Calculated properties

Calculations on the (010) facet of calcium plumbate (Ca2PbO4) (No. 55) (slab thickness = 4.9 Å) with SevenNet-0 (machine-learned potential) yield a surface energy of 1.0 J/m2.

Calculations on the Mn3S2Se(010) surface (No. 71) (slab thickness = 4.9 Å) with LDA yield a surface energy of 0.5 J/m2.

Calculations on the (11-20) facet of titanium arsenide (TiAs) (No. 194) (slab thickness = 3.6 Å) with r2SCAN (remark: doubtful: it includes the strain energy of another functional's geometry) yield a surface energy of 1.0 J/m2.

With LDA, we obtain for the FeNiB2(100) surface (No. 31) (slab thickness = 7.7 Å) (remark: doubtful: it includes the strain energy of another functional's geometry) a surface energy of 3.7 J/m2.

Calculations on the (100) surface of HfTiO4 (I-4m2) (7.8 Å film) with PBE+U yield a surface energy of 0.8 J/m2.

Calculations on the (001) surface of AuBe (P213) (7.0 Å film) with PET-MAD-S 1.6 (machine-learned potential) yield a surface energy of 1.2 J/m2.

With revPBE+D3, we obtain for the ordered Cd0.4Zn0.6S0.8Te0.2(11-20) surface (No. 160) (slab thickness = 4.1 Å) (remark: doubtful: it includes the strain energy of another functional's geometry) a surface energy of 0.5 J/m2.

Calculations on the WCoSi(100) surface (No. 62) (slab thickness = 12.0 Å) with PET-OMat-S (machine-learned potential) yield a surface energy of 3.2 J/m2.

Calculations on the (001) surface of orthorhombic TiNiSi (Pnma) (13.9 Å film) with PBEsol yield a surface energy of 2.9 J/m2.

Calculations on the ordered InP0.8As0.2(100) surface (No. 119) (slab thickness = 4.2 Å) with MACE-MPA-0 (machine-learned potential) yield a surface energy of 0.5 J/m2.

Calculations on the (001) surface of MnP-type PdSi (Pnma) (6.1 Å film) with PET-OMAD-S (machine-learned potential) yield a surface energy of 1.7 J/m2.

With PBE+D3(BJ), we obtain for the (110) facet of magnesium silicide (Mg2Si) (No. 225) (slab thickness = 6.7 Å) (remark: doubtful: it includes the strain energy of another functional's geometry) a surface energy of 1.1 J/m2.

Calculations on the RbLiS(100) surface (No. 129) (slab thickness = 10.9 Å) with PBE (remark: doubtful: it includes the strain energy of another functional's geometry) yield a surface energy of 0.4 J/m2.

With WC, we obtain for the (10-10) surface of hcp Ag (P63/mmc) (9.9 Å film) (remark: doubtful: it includes the strain energy of another functional's geometry) a surface energy of 1.0 J/m2. Experimentally, Ag (Fm-3m) has a mean surface energy of 1.14 J/m² (crystal-vapor).

Calculations on the (11-20) surface of wurtzite InSb (P63mc) (9.4 Å film) with PBE yield a surface energy of 0.3 J/m2.

Calculations on the WSiGe(010) surface (No. 59) (slab thickness = 16.0 Å) with r2SCAN (remark: doubtful: it includes the strain energy of another functional's geometry) yield a surface energy of 2.1 J/m2.

With optB88-vdW, we obtain for the PtNiSi2(010) surface (No. 26) (slab thickness = 11.7 Å) (remark: doubtful: it includes the strain energy of another functional's geometry) a surface energy of 2.2 J/m2.

Calculations on the CuInSSe(010) surface (No. 9) (slab thickness = 8.1 Å) with PET-OMat-S (machine-learned potential) yield a surface energy of 0.3 J/m2.

Calculations on the TiCrC2(11-20) surface (No. 166) (slab thickness = 4.4 Å) with PET-OMat-S (machine-learned potential) yield a surface energy of 2.7 J/m2.

With PBE, we obtain for the ordered Ta0.5Nb0.5N(010) surface (No. 26) (slab thickness = 5.7 Å) a surface energy of 1.6 J/m2.

Calculations on the (100) facet of zirconia (ZrO2) (No. 137) (slab thickness = 5.4 Å) with LDA (remark: doubtful: it includes the strain energy of another functional's geometry) yield a surface energy of 2.0 J/m2. Experimentally, ZrO2 (tetragonal, P42/nmc) has a mean surface energy of 0.9 J/m² (powder, nanostructure, surface enthalpy, nanocrystalline, area from XRD crystallite size, oxide melt solution calorimetry).

Calculations on the wurtzite gallium phosphide(10-10) surface (No. 186) (slab thickness = 10.1 Å) with revPBE+D3 (remark: doubtful: it includes the strain energy of another functional's geometry) yield a surface energy of 0.9 J/m2. Experimentally, GaP (F-43m) has a surface energy of 2.6 J/m² (single crystal, (100) face, indentation bend fracture).

Calculations on the ordered Hf0.5Ti0.5Si(010) surface (No. 11) (slab thickness = 5.6 Å) with PBE yield a surface energy of 1.8 J/m2.

Calculations on the SrNi2Ge2(100) surface (No. 139) (slab thickness = 8.3 Å) with PBEsol yield a surface energy of 1.2 J/m2.